With DFT (LDA), we obtain for the (100) surface of PtCu in C2/m (14.6 Å film) a density of states N(E) averaged over approximately E_F ± 0.2 eV of 0.837 states/eV per atom.